Simulation summary

crystal, space group, system, functional, surface energy [J/m²]
RbKLa2Te4, C2/m, "(010) surface, 4.7 Å film", PET-OMat-S (machine-learned potential), 0.33